crystal & symmetry & case & theory & remark & result \\
\hline
amorphous In-Zn oxide (In:Zn = 5:1) & - & O atom (bonded to 3 In; 3.27 Å from the defect) at an O vacancy (charge +2; the missing O was bonded to 3 In; nearest metals In at 2.3 Å, In at 2.4 Å, In at 2.4 Å, In at 3.2 Å and In at 3.5 Å) & LAK on r2SCAN geometries & such values missed their lab check; a learned potential made the glass & ¹⁷O NMR quadrupolar coupling parameter C_Q 4.56 MHz \\
iron cluster (n = 6) on a bare GaN(101̄0) substrate & - & lowest in energy among the heaped or upright isomers & r2SCAN+rVV10 & - & minimum Fe-Fe interatomic distance in the cluster 2.29 angstrom; nearest-neighbor distance to a surface N atom 1.90 angstrom; qB(cluster) 1.45 e; Σm_Hirshfeld over the cluster atoms (spin only) 19.7 Bohr magnetons; adhesion energy relative to the free cluster frozen in its supported geometry (positive = bound) 10.10 eV \\
NiSi (nickel silicide) & Pnma & V_Si–I complex & PBEsol on rescaled r2SCAN geometries & not checked against measurements; the lowest interstitial has a host atom off its site, which may take a high barrier to reach; the small cell strains the interstitial, raising its energy & log10 of the vacancy concentration per host atom required to trap 50% of the I at 100 °C -61.8; log10 of the vacancy concentration per host atom required to trap 50% of the I at 400 °C -34.2; log10 of the vacancy concentration per host atom required to trap 50% of the I at 800 °C -21.4 \\
W₂N (tungsten nitride) & I4₁/amd & freestanding 0.43-nm-thick (100)-oriented thin film, thickness of 2 atomic planes & PBEsol + non-self-consistent spin-orbit coupling on rescaled r2SCAN geometries & - & density of states at the Fermi level 0.796 states/(eV atom) \\
bare W(110) & - & surface W atom (bonded to H and 10 W, and to Si of the adsorbate; level with the adsorbate-free surface's top heavy atom; one of 2 alike) beside intact adsorbed SiH2Cl2, coverage 0.88 per nm² & RPBE ΔSCF on r2SCAN+rVV10 geometries & its lab check passed, but had no case like this; at best metastable, as a reacted form is lower & W 4f7/2 core-level binding energy relative to EF (calibrated against one experimental peak) 31.09 eV; ΔEB(W 4f7/2) relative to the substrate line -0.30 eV \\
4H-CSi & - & P-for-C substitution complexed with a Ti-for-Si substitution, global-minimum configuration found for each charge state & HSE06 & not checked against measurements & Ω_rel at q = 0 16.6 Å^3; rate of change of formation energy with (001) in-plane biaxial tensile strain at charge 0 -562 meV/%; dE_f/dε for uniaxial stress ∥ [100] (ε > 0 in tension, q = 0, min. over orientations) -228 meV/%; dE_f/dε for uniaxial stress ∥ [100] (ε > 0 in tension, q = 0, max. over orientations) -211 meV/% \\
TiO₂(101) (anatase, clean surface) & - & surface Ti atom (bonded to 5 O, and to F of the adsorbate; 0.8 Å below the adsorbate-free surface's top heavy atom) beside reacted SiF4 (split into F3Si (on O and Ti) and F (on Ti)), surface concentration Γ = 0.86 nm⁻² & r2SCAN+rVV10 & other products may be lower & d_min(Ti–O) 1.81 angstrom; d_max(Ti–O) 2.04 angstrom; Ti–F(ads) bond length 2.46 angstrom \\
MoC (molybdenum carbide) & P6̄m2 & Ni diffusion via vacancies, replacing carbon, with a carbon-site vacancy as its partner & optB86b-vdW on r2SCAN geometries & not checked against measurements; activation energies built on it missed their lab check & migration energy in the (001) plane 1.85 eV; upper bound on the 3D migration barrier 4.10 eV; E_saddle,max (solute hops) − E_min (solute–vacancy pair) 0.27 eV \\
non-polar orthorhombic (Pbcn) HfO2 with Gd on 6.25% of the cation sites and F on 3.12% of the anion sites & - & stress-free, one quasi-random Hf30Gd2O62F2 cell & HSE06 on r2SCAN+rVV10 geometries & not checked against measurements & relative energy with respect to the ferroelectric Pca2_1 phase 11.6 meV per formula unit \\
gas-phase reaction ScClF₂ + HF → ScF₃ + HCl & - & - & collision-limit rate theory on PW6B95-D3(BJ)//ωB97X-D3(BJ) & the same calculation in ωB97M-V missed its lab check on rates; no saddle was found, and the real rate may be far lower & log10 of an upper limit on the rate constant (cm³ molecule⁻¹ s⁻¹) at 100 °C in the high-pressure limit -9.3; log10 of an upper limit on the rate constant (cm³ molecule⁻¹ s⁻¹) at 200 °C in the high-pressure limit -9.2; log10 of an upper limit on the rate constant (cm³ molecule⁻¹ s⁻¹) at 300 °C in the high-pressure limit -9.2; log10 of an upper limit on the rate constant (cm³ molecule⁻¹ s⁻¹) at 400 °C in the high-pressure limit -9.2 \\
amorphous In-Ga-Zn oxide (In:Ga:Zn = 1:4:1) & - & O atom (bonded to 4 Ga; 3.48 Å from the defect) at interstitial H (charge +1; as a hydroxyl; nearest metals Ga at 2.5 Å, Ga at 2.5 Å, Ga at 2.8 Å, Ga at 2.8 Å and In at 3.0 Å) & r²SCAN & such values missed their lab check; a learned potential made the glass; the sign means little, as η is near 1 & ¹⁷O NMR quadrupolar coupling parameter C_Q -3.30 MHz; ηQ 0.98 \\
(0001) LaF₃ surface & - & ligand transfer F* + GaCl3 → Cl* + GaFCl2, which hands Cl to a top La atom (originally bonded to 9 F), cell area 1.33 nm² & transition-state theory on rev-vdW-DF2//r2SCAN+rVV10 & r2SCAN+rVV10 missed its lab check on barriers; a higher saddle may lie on the way; a lower path may exist; the products lie above the transition state & lg(r/s⁻¹) per free surface site at 350 °C, starting from the gas at a pressure of 1 Torr 2.2; log10(k/s⁻¹) from the adsorbed state at 150 °C -1.0; log10(k/s⁻¹) from the adsorbed state at 250 °C 1.5; log10(k/s⁻¹) from the adsorbed state at 350 °C 3.2 \\